Computed values

O5SSc2 (space group P21/c, no. 14) by r²SCAN → bulk modulus B_0 98 GPa
(0001)-oriented ilmenite CdO3Ti surface by band alignment (HSE06, as a correction to r2SCAN+rVV10) (remark: about 0.3 eV more on a face of like energy) → lower of the HSE06 electron and hole injection barriers from CdTe 0.88 eV
LiSbSe2 (space group C2/c, no. 15) by r2SCAN+rVV10 → heat of formation -0.72 eV/atom
Ni5Pd3 (space group P4/mmm) by r²SCAN → average volume per atom 12.3 Å3/atom